Simulation summary

formula  symmetry  case  functional  remark  result
substitutional Sb at the Si dangling-bond position (2 Si + 1 O back bonds) near Al₂O₃/Si(001)  -  0.6 Å into the Si from interface 2, the lower (001) face of Si against Al2O3  HSE  one site in one model; shallow levels aren't counted  equilibrium charge state at EF = E_VBM of Si 0.00 e; stable charge state at the Si CBM -2 e
the reaction H2O* → OH* + H* on Mo(321) precovered with 7.2 Cl per nm²  -  1.11 nm² cell  optB88-vdW//rev-vdW-DF2  the same calculation in rev-vdW-DF2 missed its lab check on clean surfaces' barriers; any barrier to entering the layer is left out  transition-state energy relative to the gas-phase reactant -0.36 eV
clean monoclinic WO₃(001)  -  ordered monolayer of the carboxylic acid C12H22O2 (R-COOH → RCOO* + H*, R = undec-10-enyl, H* on a surface anion), 1.84 molecules per nm², 1 per cell  rev-vdW-DF2  this kind of calculation missed its lab check; such tilts were far too large; protons moved, so the layer isn't quite the equation's product  inclination of the molecular tails to the surface normal 71 degrees
interstitial H₂ in a-InGaZnO with In:Ga:Zn = 5:1:3  -  mean over sites beside voids  HSE06 + transition-state theory with r²SCAN prefactors  a learned potential made the glass; not checked against measurements  log₁₀(k/s⁻¹) of the lowest-barrier H₂ migration hop at 100 °C, q = 0 -2.4; log₁₀(k/s⁻¹) of the lowest-barrier H₂ migration hop at 250 °C, q = 0 1.8; log₁₀(k/s⁻¹) of the lowest-barrier H₂ migration hop at 400 °C, q = 0 4.1
amorphous In-Ga-O with In:Ga = 2:1  -  O atom (bonded to 2 In and 2 Ga; 2.32 Å from the defect) at an O vacancy (charge +2; the missing O was bonded to 2 In and 2 Ga; nearest metals In at 1.8 Å, Ga at 2.1 Å, In at 2.2 Å, Ga at 2.6 Å and Ga at 3.4 Å)  r²SCAN  such values missed their lab check; a learned potential made the glass; includes a lasting rearrangement of the glass  C_Q(¹⁷O) 1.76 MHz; quadrupole asymmetry parameter η 0.33
amorphous TiSi2O6  -  reaction Si-O + NH3 → Si-NH2 + H-O of one molecule with one Si-O bond, at one 1.61 Å bond picked as typical, with the attacked Si bonded to 4 O, and the leaving O to 2 Si at an angle of 134° to the bond  r²SCAN+rVV10  this method missed its lab check on reaction energies; a learned potential made the glass; other bonds change too; the search is unsure in glasses with a metal; the attacked bond doesn't fully break; counted from a lower form of the glass  reaction free energy ΔG (T = 25 °C, p = 1 bar for each gas) 1.46 eV; reaction free energy ΔG (T = 400 °C, p = 1 bar for each gas) 2.11 eV; reaction free energy ΔG (T = 900 °C, p = 1 bar for each gas) 2.93 eV
carbon (C)  Fd3̄m, no. 227  W on a lattice site, net spin 2 μB at charge 0 and 1 μB at charge -1  HISS  such values missed their lab check  vertical emission energy for recombination of a conduction band electron with the defect in charge state 0 1.18 eV; E_abs for electron photoemission to the conduction band from q = -1 (vertical) 1.23 eV; vertical emission energy for radiative capture of a hole by the defect in charge state -1 4.79 eV; vertical photoionisation energy for hole release from charge state 0 4.84 eV
a-Nb₂O₅  -  reaction Nb-O + NH3 → Nb-NH2 + H-O of one molecule with one Nb-O bond, at one 2 Å bond picked as typical, with the attacked Nb bonded to 6 O, and the leaving O to 2 Nb at an angle of 148° to the bond  r²SCAN+rVV10  not checked against measurements; a learned potential made the glass; other bonds change too; the search is unsure in glasses with a metal  pre-reactive complex energy relative to the separated reactants (free molecule and empty glass) -0.98 eV
threefold-coordinated Ga with a dangling bond, bonded to two As and one O, near the interface of Al₂O₃ on the cation-terminated In₀.₅Ga₀.₅As(001) surface  -  0.5 Å into the In0.5Ga0.5As from interface 2, the lower cation-terminated (001) face of In0.5Ga0.5As against Al2O3, total charge -1, reaction: Ga-H → H in one of that atom's back bonds  r²SCAN  one path at one site in one model; the bonds that change differ from those named; not checked against measurements  energy of the initial state relative to the neutral passivated site alone and an electron at the conduction edge of In0.5Ga0.5As 0.86 eV; energy of the transition state relative to the neutral passivated site alone and an electron at the conduction edge of In0.5Ga0.5As 2.12 eV; energy of the final state relative to the neutral passivated site alone and an electron at the conduction edge of In0.5Ga0.5As 1.71 eV
initially clean Ru(0001) surface with Cl at a coverage of 7.9 × 10¹⁴ cm⁻²  -  recoil ejection of RuCl from the surface, kick along the outward normal to the group fragment of 1 Ru and 1 Cl as a whole with ligands that it shared with its neighbours, which has 9 Ru-Ru, 2 Ru-Cl and 2 Cl-Ru bonds to the surface and whose Ru lies 2.09 Å below the highest atom, 0.76 nm² cell at 0 K, one trajectory after a recoil of 10.08 eV  r²SCAN molecular dynamics  -  kinetic energy of the fragment of 1 Ru and 1 Cl along the normal (at 129.54 fs) 2.79 eV; kinetic energy of the fragment of 1 Ru and 1 Cl along the normal (at 154.46 fs) 2.23 eV; kinetic energy of the fragment of 1 Ru and 1 Cl along the normal (at 183.98 fs) 1.73 eV; kinetic energy of the fragment of 1 Ru and 1 Cl along the normal (at 218.86 fs) 1.19 eV; kinetic energy of the fragment of 1 Ru and 1 Cl along the normal (at 263.52 fs) 0.84 eV
Cu adatom on monolayer WSe₂, biaxial tensile strain ε = 3%, single-adatom limit  -  -  transition-state theory on PBEsol with r²SCAN+rVV10's prefactor  the same calculation in r2SCAN+rVV10 missed its lab check on barriers  per-path rate constant for hopping in the lowest-barrier direction at 25 °C 2.9e+07 s⁻¹; per-path rate constant for hopping in the lowest-barrier direction at 100 °C 3.3e+08 s⁻¹; per-path rate constant for hopping in the lowest-barrier direction at 250 °C 5.2e+09 s⁻¹; per-path rate constant for hopping in the lowest-barrier direction at 400 °C 2.4e+10 s⁻¹
β-Ga2O3  C2/m  F on O's site next to Li on Ga's site, charge +2, spin 3/2, on the Ga site with 4 O at a mean 1.84 Å and the O site with 4 Ga at a mean 2.01 Å, about Cs symmetry, nucleus: O with 3 Ga at 1.86 to 1.97 Å, 4.91 Å from the atom with the most spin, mean of 2 alike  DD-PBE0 on HSE06 geometries  the ground state is unsure  ¹⁷O isotropic hyperfine coupling constant -12.7 MHz; uniaxial hyperfine constant b of the oxygen-17 nucleus (A∥ = a + 2b) -7.71 MHz; oxygen-17 quadrupole coupling constant (QCC) 3.46 MHz; spin density integrated over the atom's Voronoi cell 0.130 electrons
amorphous Ga-Zn-O with Ga:Zn = 5:1  -  Zn atom (bonded to 5 O; 3.69 Å from the defect) at interstitial H (charge -1; as H on metal; nearest metals Zn at 1.6 Å, Ga at 1.7 Å, Ga at 3.0 Å, Ga at 3.1 Å and Ga at 3.6 Å)  HSE06 on r²SCAN geometries  such values missed their lab check; a learned potential made the glass; usually not the lowest form at this charge  C_Q(⁶⁷Zn) 18.4 MHz
Os-Al compound OsAl  Pm3̄m, no. 221  Ar interstitial migration  RPBE + harmonic transition-state theory on rescaled r²SCAN geometries and vibrations  not checked against measurements; the small cell strains the interstitial, raising its energy; the small cell strains the saddle, raising its energy; most of the impurity would be trapped at vacancies, so a measured diffusivity would be lower  base-10 logarithm of the diffusivity D (m²/s) at 100 °C -14.2; base-10 logarithm of the diffusivity D (m²/s) at 400 °C -11.1; base-10 logarithm of the diffusivity D (m²/s) at 800 °C -9.6; diffusion Ea (local Arrhenius slope, 400 °C) 0.52 eV; log10 of the diffusion pre-exponential factor D0 (m²/s) at 400 °C -7.1
β-Si₃N₄ (0001) facet functionalized with NH₂ at 6.0/nm² and NH at 6.0/nm²  -  C atom (in a molecule with no bond to the surface; bonded to 3 H and N; one of 6 alike) of intact adsorbed HfCp(NMe2)3, coverage 0.67 per nm²  HSE06 ΔSCF on r²SCAN+rVV10 geometries  not checked against measurements  C 1s core-level shift (CLS) from the C site with 3 H and one N as bonded neighbors in gas-phase Hf(C5H5)(NMe2)3 -0.60 eV
clean monoclinic ZrO₂(1̄11)  -  ordered monolayer of the thiol C6H5F9S (R-SH → RS* + H*, R = 1H,1H,2H,2H-perfluorohexyl, H* on a surface anion), 2.25 molecules per nm², 1 per cell  rev-vdW-DF2  this kind of calculation missed its lab check; such changes were mostly too negative  work function change upon coating (vacuum level shift, no band bending) -0.40 eV
zinc-blende ZnSe  -  Pb substituting for Zn, net spin 0 μB at charge +2 and 1 μB at charge +1  HSE06 + one-dimensional multiphonon theory  other routes probably dominate; such values missed their lab check badly, and real capture can be far faster  direct NMP hole capture cross section, 300 K, charge state +1 1.4e-20 cm²; direct NMP hole capture cross section, 150 K, charge state +1 4.6e-21 cm²; direct NMP hole capture cross section, 450 K, charge state +1 2e-20 cm²; hole capture coefficient Cp at room temperature by direct multiphonon capture, initial charge state +1 1.7e-13 cm³/s; local Arrhenius activation energy of the cross-section for capturing a hole at charge +1, near 300 K 0.03 eV
the reaction CH2CHCCH* → CH2CHCC* + H* on Si/Ti-terminated Ti5Si3(0001)  -  -  optB88-vdW//rev-vdW-DF2  not checked against measurements; the program warned about an electronic state  reaction energy at infinite separation of the adsorbed species -0.42 eV
unsupported 6-cation-layer ZrO₂ (001) slab cleaved from the antipolar Pbca phase  -  indexed on a 10.1 × 5.3 × 5.1 Å cell, bare, doped with 2 La for Zr and 1 O vacancy per 53 Å² cell, dopants in the second cation layer  one-shot HSE06 on r²SCAN+rVV10 orbitals and geometries  the same calculation in r2SCAN+rVV10 missed its lab check; the doped film is only metastable with the dopants in the middle  E_seg vs. slab center (negative favors segregation) -0.755 eV per La
amorphous phase of In-Ga-Zn-O with 2:3:1 cation stoichiometry  -  O atom (bonded to 1 In, 1 Ga and 1 Zn; 3.70 Å from the defect) at interstitial H (charge -1; as a hydroxyl; nearest metals Ga at 2.3 Å, Zn at 2.5 Å, Zn at 2.8 Å, Ga at 2.9 Å and In at 2.9 Å)  r²SCAN  such values missed their lab check; a learned potential made the glass; it may ionize in a larger cell; metals trap two of the electrons, and in HSE06 such forms are almost never as stable as charge +1  C_Q(¹⁷O) 4.42 MHz; quadrupole asymmetry parameter η 0.32
3C-gallium(III) phosphide  -  Hf substituting for Ga, charge 0, spin 1/2, about D2 symmetry, nucleus: Ga with 4 P at 2.35 to 2.36 Å, 3.9 Å from the atom with the most spin, mean of 4 alike, the higher in isotropic coupling's size of 2 such  DD-PBE0 on HSE06 geometries  the isotropic part lacks core polarization  ⁶⁹Ga isotropic hyperfine coupling 113 MHz; anisotropic part (A∥ − a_iso)/2 of the ⁶⁹Ga hyperfine interaction 1.92 MHz
an extra Co atom in hydrogenated amorphous silicon carbonitride (SiCN:H) with 21% H  -  charge +3, mean over cells' lowest sites  r²SCAN  the glass is a bond-switching model; the guest binds to a flaw of the glass in some cells  net Bader charge of Co 0.69 e; total spin moment of the cell 2 μ_B
SiH₃Cl adsorbed on I-precovered (6.5 nm⁻²) Si-terminated TaSi₂(101̄2)  -  1.53 nm² cell  rev-vdW-DF2  this method missed its lab check on clean surfaces; the surface itself rearranges; an adsorbed state may be short-lived  adsorbate binding energy (negative = attractive) -0.26 eV
AlN (wurtzite), Mg content 16.7% and Ti content 16.7% of cation sites  -  (0001) film at -1% biaxial strain, one quasi-random Al32Mg8Ti8N48 cell, lowest unconstrained path found for polarization reversal in 48 formula units  r²SCAN  not checked against measurements  energy barrier to polarisation reversal, ΔEb 71.8 meV per formula unit